Simulation summary

HSE06-D3//r2SCAN+rVV10 predicts that ZrCl$_4$ adsorbed on 4H-SiC(0001) with monolayer OH termination of the top Si atoms (coverage 1.02 × 10¹⁴ cm⁻², molecular state) (remark: not checked against measurements; an idealized termination) has an electronic adsorption energy ΔE$_{ads}$, exothermic negative of -0.55 eV.